rev-vdW-DF2//r2SCAN+rVV10 run on WCl₅ on fluorinated m-HfO₂(1̄11), surface F density 18.3 × 10¹⁴ cm⁻², adsorbed as the whole molecule, 0.76 per square nanometre (remark: not checked against measurements; the surface is metastable, as it has a lower form; a bond of the surface opens) finished: adsorption energy (negative if bound) = -1.02 eV
RPBE//rev-vdW-DF2 run on RuO₂ adsorbed on Ru(0001) already carrying 3.9 O adatoms per square nanometre, 1.02 nm² surface supercell (remark: the same calculation in rev-vdW-DF2 missed its lab check on clean surfaces; the layer rearranges into a higher form than its reference, and a lower one may exist) finished: adsorption energy (negative if bound) = -2.99 eV, change in adsorption energy from the clean surface (positive if weaker) = 0.55 eV
RPA@PBEsol//r2SCAN+rVV10 run on HCl on the 2×1 reconstructed Si(100) surface terminated by one F per dimer atom, adsorbed as the whole molecule, 0.85 per square nanometre (remark: not checked against measurements) finished: adsorption energy (negative if bound) = -0.12 eV
ωB97M-V//r2SCAN+rVV10 run on SiF₄ on unpassivated MgO(100), adsorbed as the whole molecule, 0.71 per square nanometre (remark: not checked against measurements) finished: adsorption energy (negative if bound) = -1.87 eV
HSE06-D3//r2SCAN+rVV10 run on Si(nPr)Cl3 adsorbed on bare monoclinic WO3(001), adsorbed as the whole molecule, 0.92 per square nanometre (remark: not checked against measurements; at best metastable, as a reacted form is lower in r2SCAN+rVV10) finished: adsorption energy (negative if bound) = -0.98 eV
ωB97M-V//r2SCAN+rVV10 run on InCl₃/monolayer MoS₂, freestanding, adsorbed as the whole molecule, 0.72 per square nanometre (remark: not checked against measurements; counts from the monomer, though the vapour can be largely dimers) finished: adsorption energy (negative if bound) = -0.83 eV
rev-vdW-DF2//r2SCAN+rVV10 run on O2 adsorbed on bare bixbyite Y2O3(111), coverage 0.52 per nm², intact (remark: not checked against measurements) finished: adsorption energy (negative if bound) = -0.35 eV
r2SCAN+rVV10 run on TiCl₄ adsorbed on AlN(101̄0) with one NH₂ on each top Al and one H on each top N, adsorbed as the whole molecule, 1.08 per square nanometre (remark: not checked against measurements) finished: adsorption energy (negative if bound) = -1.71 eV
HSE06-D3//r2SCAN+rVV10 run on CH₄ adsorbed on OH-terminated amorphous Al₂O₃ (7.2 OH nm⁻²), adsorbed as the whole molecule, 0.90 per square nanometre (remark: not checked against measurements; one small patch, and a learned potential made the glass; the surface is metastable, as it has a lower form) finished: adsorption energy (negative if bound) = -0.24 eV
r2SCAN+rVV10//rev-vdW-DF2 run on WO₃_ads on tungsten (110) (remark: the same calculation in rev-vdW-DF2 missed its lab check) finished: adsorption energy (negative if bound) = -6.67 eV, formation energy (against W(s), H2O(g) and H2(g)) = -3.00 eV
RPBE//rev-vdW-DF2 run on Hacac adsorbed on Si-terminated PtSi(011) (axes b < a < c), Hacac: acetylacetone (enol) (remark: the same calculation in rev-vdW-DF2 missed its lab check) finished: adsorption energy (negative if bound) = -0.76 eV, formation energy (against CH4(g), H2O(g) and H2(g)) = 5.35 eV
rev-vdW-DF2//r2SCAN+rVV10 run on MoF₆ on unpassivated Cu₂O(111), adsorbed as the whole molecule, 0.81 per square nanometre (remark: not checked against measurements; partly dissociated, with a bond stretched by over 18%; the gap nearly closes, so it's sensitive to the cell and method; distant slab atoms move, so it may depend on the cell's size; the surface is metastable, as it has a lower form) finished: adsorption energy (negative if bound) = -1.49 eV
RPBE//rev-vdW-DF2 run on TaCl₄ on N-terminated ε-TaN(101̄1) (remark: the same calculation in rev-vdW-DF2 missed its lab check) finished: adsorption energy (negative if bound) = -3.26 eV, formation energy (against Ta(s), HCl(g) and H2(g)) = -5.63 eV
ωB97M-V//r2SCAN+rVV10 run on H2O adsorbed on β-Si3N4(0001) with 6.0 Cl and 6.0 NH per nm², coverage 0.67 per nm², intact (remark: not checked against measurements; at best metastable, as a reacted form is lower in r2SCAN+rVV10) finished: adsorption energy (negative if bound) = -0.16 eV
r2SCAN+rVV10//rev-vdW-DF2 run on C₂H₆_ads on rhodium (211) (remark: the same calculation in rev-vdW-DF2 missed its lab check; the slab's lower magnetic state isn't used) finished: adsorption energy (negative if bound) = -0.56 eV, formation energy (against CH4(g) and H2(g)) = 0.25 eV
optB88-vdW//rev-vdW-DF2 run on SiH3CH3 adsorbed on Si-terminated IrSi(011) (axes b < a < c) precovered with 3.2 (Cp) per nm², 1.57 nm² surface supercell (remark: the same calculation in rev-vdW-DF2 missed its lab check on clean surfaces) finished: adsorption energy (negative if bound) = -0.42 eV
rev-vdW-DF2//r2SCAN+rVV10 run on hexafluorobutadiene adsorbed on hydroxylated monoclinic ZrO2(-111), with 4.5 bridging OH per nm², adsorbed as the whole molecule, 0.75 per square nanometre (remark: not checked against measurements) finished: adsorption energy (negative if bound) = -0.96 eV
rev-vdW-DF2 run on methanol vapor adsorbed on unpassivated Mo(110), adsorbed as the whole molecule, 0.89 per square nanometre (remark: the same calculation in r2SCAN+rVV10 missed its lab check; at best metastable, as a reacted form is lower in r2SCAN+rVV10) finished: adsorption energy (negative if bound) = -0.84 eV
ωB97M-V//r2SCAN+rVV10 run on benzene adsorbed on dried amorphous SiO2, with strained, exposed Si and 1.4 free OH per nm², adsorbed as the whole molecule, 0.69 per square nanometre (remark: the same calculation in r2SCAN+rVV10 missed its lab check; one small patch, and a learned potential made the glass; the surface is metastable, as it has a lower form) finished: adsorption energy (negative if bound) = -0.71 eV
rev-vdW-DF2//r2SCAN+rVV10 run on WF₆ on GaN(0001) with 75% of top Ga sites capped by NH₂ and 25% by NH₃, adsorbed as the whole molecule, 0.95 per square nanometre (remark: not checked against measurements; the gap nearly closes, so it's sensitive to the cell and method; the slab has an unscreened polarization field) finished: adsorption energy (negative if bound) = -0.23 eV
RPBE//rev-vdW-DF2 run on RuH2(PF3)4 adsorbed on Al-terminated RuAl(100) (remark: the same calculation in rev-vdW-DF2 missed its lab check; some starts fell apart, so it may be short-lived) finished: adsorption energy (negative if bound) = 0.33 eV, formation energy (against Ru(s), HF(g), PH3(g) and H2(g)) = -5.39 eV
r2SCAN+rVV10 run on C2H5SH adsorbed on bare Pd(111), adsorbed as the whole molecule, 0.95 per square nanometre (remark: this method missed its lab check) finished: adsorption energy (negative if bound) = -1.57 eV
rev-vdW-DF2 run on Mg(EtCp)2 adsorbed on bare Cu(111), adsorbed as the whole molecule, 0.67 per square nanometre (remark: the same calculation in r2SCAN+rVV10 missed its lab check; at best metastable, as a reacted form is lower in r2SCAN+rVV10) finished: adsorption energy (negative if bound) = -0.94 eV
RPBE-D3//r2SCAN+rVV10 run on TiCl4 adsorbed on zinc-blende ZnS(110), with one H2S for each top Zn, a third of them split into SH and H, adsorbed as the whole molecule, 0.82 per square nanometre (remark: not checked against measurements) finished: adsorption energy (negative if bound) = -0.47 eV
r2SCAN+rVV10//rev-vdW-DF2 run on SiCl₂I₂* on tetragonal MoSi₂(110) (Mo/Si termination) (remark: the same calculation in rev-vdW-DF2 missed its lab check) finished: adsorption energy (negative if bound) = -2.63 eV, formation energy (against HCl(g), SiH4(g), HI(g) and H2(g)) = -5.61 eV
rev-vdW-DF2//r2SCAN+rVV10 run on SiH3(NMe2) adsorbed on Ge(100)-(2×1), with one Cl on each dimer atom, coverage 0.78 per nm², intact (remark: not checked against measurements; at best metastable, as a reacted form is lower in r2SCAN+rVV10) finished: adsorption energy (negative if bound) = -0.33 eV
optB88-vdW//rev-vdW-DF2 run on BH₂OCH(CH₂N(CH₃)₂)(CH₃) adsorbed on the Ni(111) surface (remark: the same calculation in rev-vdW-DF2 missed its lab check) finished: adsorption energy (negative if bound) = -1.72 eV, formation energy (against BH3(g), H2O(g), CH4(g), NH3(g) and H2(g)) = 0.87 eV
rev-vdW-DF2//r2SCAN+rVV10 run on NF3 adsorbed on Si0.5Ge0.5(100)-(2×1), with one Cl on each dimer atom, coverage 0.82 per nm², intact (remark: not checked against measurements; one random arrangement of the alloy; at best metastable, as a reacted form is lower in r2SCAN+rVV10) finished: adsorption energy (negative if bound) = -0.12 eV
r2SCAN+rVV10 run on SiH₂Cl₂(ads) on TiN(111) with NH termination, one NH on every next nitrogen lattice site, adsorbed as the whole molecule, 1.08 per square nanometre (remark: not checked against measurements; an idealized termination) finished: adsorption energy (negative if bound) = -0.35 eV
r2SCAN+rVV10//rev-vdW-DF2 run on CH3NH2 adsorbed on Al/Ir-terminated IrAl(110) (remark: the same calculation in rev-vdW-DF2 missed its lab check) finished: adsorption energy (negative if bound) = -1.32 eV, formation energy (against CH4(g), NH3(g) and H2(g)) = -0.17 eV
rev-vdW-DF2 run on HI adsorbed on CoSi(100) exposing both Co and Si atoms (remark: this method missed its lab check) finished: adsorption energy (negative if bound) = -0.77 eV
rev-vdW-DF2 run on CH₄/Mo₃Si(110) (Si-terminated) (remark: this method missed its lab check) finished: adsorption energy (negative if bound) = -0.14 eV